Simulation summary

PBE0-D3(BJ)/SMD//B3LYP-D4 predicts that the wet-etch step cleaving the Si-H bond of SiH(GeH₃)₂-H (SiGe cluster model) with OH⁻ and N(CH₃)₄⁺ in water (associative route in 1 M pre-associated etchant with 3 extra explicit solvent waters) (remark: this method missed its lab check; no saddle was found, so a constrained structure stands in for it) has a ΔG of TS2 vs. separated reactants (Si–H cleavage, 25 °C) of 67.1 kJ/mol. DD-PBE0 on HSE06 geometries predicts that a titanium dopant on an aluminum site neighboring a beryllium dopant on an aluminum site in aluminum nitride (charge -1, spin 1/2, about Cs symmetry, nucleus: Al with 4 N at 1.85 to 1.90 Å, 3.22 Å from the atom with the most spin, mean of 2 alike) has a local spin population from Voronoi analysis of 0.004 electrons. r²SCAN+rVV10 predicts that the ligand transfer F* + SiHCl(CH3)2 → H* + SiFCl(CH3)2, which hands H to a top In atom (originally bonded to 3 O and 3 F) on fluorinated bixbyite In2O3(111), with 3.4 F per nm² (1.78 nm² cell) (remark: not checked against measurements; the reagent may bind far more strongly at the surface's O) has an adsorption energy of the reactant in the initial state, negative when bound of -0.53 eV. ωB97M-V//ωB97X-D3(BJ) gives the gas-phase dissociation Ir(iPr-amd)(C2H4)⁻ → Ir(iPr-amd)⁻ (rearranged) + C2H4 (iPr-amd: N,N'-diisopropylacetamidinato) (remark: not checked against measurements; includes a large, rough spin-orbit shift; a ground state's spin is unsure) a 0 K dissociation energy of 2.88 eV. HISS predicts that a carbon dopant on an oxygen site in o-hafnium oxide [Pca2₁, orthorhombic] (at the O site with 4 Hf neighbors (average distance 2.18 Å), spin moment 0 μB in the +2 charge state and 1 μB in the +1 charge state, with the +2 charge state in a metastable structure) (remark: such values missed their lab check) has a vertical emission energy for radiative electron capture at charge state +2 of 2.20 eV, a Franck-Condon photoionization energy for electron release from charge +1 of 5.27 eV, a vertical emission energy for radiative capture of a hole by the defect in charge state +1 of 1.69 eV and a vertical valence-band-to-defect transition energy, initial charge +2 of 4.77 eV. PBEsol ΔSCF on r²SCAN+rVV10 geometries gives a B atom (in BF2; bonded to 2 F, and to N of the surface) of reacted BF3 (split into BF2 (on N and Si) and F (on Si)) on clean β-Si₃N₄(0001) slab (surface coverage 0.67 nm⁻²) (remark: its lab check passed, but had no case like this; the surface is metastable, as it has a lower form; other products may be lower; less sure, as electrons probably drifted into a level that the hole pulls down) a binding energy E_b of the boron 1s level with respect to the vacuum level of the surface without adsorbates (calibrated to one measured line) of 200.04 eV. hybrid DFT (HSE06) predicts that a cadmium dopant on a gallium site in β-gallium oxide [C2/m, monoclinic] (minimum-energy configuration at every charge state) (remark: the supercell may bias an open shell's anisotropy; not checked against measurements) has a thermodynamic transition level ε(+1/0) relative to the valence band maximum at a hydrostatic volumetric strain of -1.5% of 0.585 eV, a thermodynamic transition level ε(+1/0) relative to the valence band maximum at a hydrostatic volumetric strain of +1.5% of 0.537 eV, a CTL (+1/0) referenced to the valence band edge, -2% in-plane biaxial strain on (001) of 0.635 eV, a (+1/0) charge transition level above the VBM at -1% strain under uniaxial stress along [100] of 0.587 eV and a (+1/0) charge transition level above the VBM at +1% strain under uniaxial stress along [100] of 0.526 eV. DLPNO-CCSD(T)/CBS//B3LYP-D4 plus ωB97M-V/SMD solvation predicts that the aqueous cleavage of the Si-Si bond of SiH2(SiH3)-SiH3 (a cluster model of silicon) by OH⁻ (no further explicit waters, etchant at 1 mol/L, associative path) (remark: this method missed its lab check; with so few waters the separated reactants lie too high, so the etchant seems too reactive) has a G_rel of the reactant complex (RC) at 25 °C, with the infinitely separated reactants set to zero of 15.4 kJ/mol, a relative Gibbs energy of TS1 (Si-O formation, 25 °C, separated reactants taken as zero) of 31.6 kJ/mol, a Gibbs free energy at 25 °C of adduct intermediate Int1 referenced to the infinitely separated reactants of -12.9 kJ/mol, a Gibbs free energy of the second intermediate (bond cleaved, new group on the central atom) relative to the separated reactants at 25 °C of -17.8 kJ/mol, a Gibbs free energy of TS3 (H transfer) relative to the separated reactants at 25 °C of -5.9 kJ/mol and a Gibbs free energy change from the separated reactants to the product complex at 25 °C of -87.9 kJ/mol.